Computed values

When a (101)-oriented surface of scheelite CaWO₄ (slab thickness = 9.5 Å) is calculated with r2SCAN meta-GGA, the mean nearest-neighbour distance is 1.885 Å, the slab thickness between the outermost nuclei is 8.575 Å and the shortest nearest-neighbor distance is 1.776 Å.

We ran r2SCAN meta-GGA on a (100)-oriented surface of Zr₃CoGe₂ in Pnma (slab thickness = 5.3 Å) and found that its mean nearest-neighbour distance is 2.529 Å, its slab thickness between the outermost nuclei is 5.257 Å and its shortest nearest-neighbor distance is 2.382 Å.

When a (0001)-oriented surface of Ag₃ZnIn₃ in P6₃/mmc (slab thickness = 8.9 Å) is calculated with r2SCAN meta-GGA, the mean nearest-neighbour distance is 2.761 Å, the slab thickness between the outermost nuclei is 6.823 Å and the shortest nearest-neighbor distance is 2.696 Å.

When a (100) thin film of K₂MgGeSe₄ (roughly 12 angstroms thick, using the ordered phase's crystallographic axes, outermost selenium atoms replaced by sulfur) is calculated with DFT (PBEsol), the mean nearest-neighbour distance is 2.594 Å, the thickness t measured between outermost atomic centres is 10.23 Å and the first-neighbor distance from a substitutional site to the film's host atoms is 2.236 Å.